* Ca-Mg-In-Zn compound CaMgInZn3 in I4/mmm: r2SCAN+SOC (remark: doubtful: the cell and its end members may not have kept one structure) E_mix (ref. CaMg2Zn3 and CaIn2Zn3, both P4/mmm) -7.457 meV atom⁻¹
* Ca2Mg3InZn6 in I4mm: PBEsol (remark: doubtful: the cell and its end members may not have kept one structure) E_mix (ref. CaMg2Zn3 and CaIn2Zn3, both P4/mmm) -4.938 meV atom⁻¹